{"compound": "polar Pca2_1 Hf0.5Zr0.5O2(111) slab between the (0001) faces of two ruthenium electrodes shorted together", "system": "6 cation planes thick, ordered alloy, at -1% biaxial strain, hcp Ru strained to fit the film, abrupt single-domain model, polarization counted from cubic fluorite, at the interface that the polarization points away from", "method": "r2SCAN+rVV10", "remark": "not checked against measurements", "interfacial O–Ru contact density (O in the film, Ru in the electrode) [per nm²]": 11.3, "closest O(film)···Ru(electrode) contact [angstrom]": 1.99, "average length of interfacial contacts between O atoms of the film and Ru atoms of the electrode [angstrom]": 2.20, "interfacial Zr–Ru contact density (Zr in the film, Ru in the electrode) [per nm²]": 18.0, "closest Zr(film)···Ru(electrode) contact [angstrom]": 2.98, "average length of interfacial contacts between Zr atoms of the film and Ru atoms of the electrode [angstrom]": 3.46}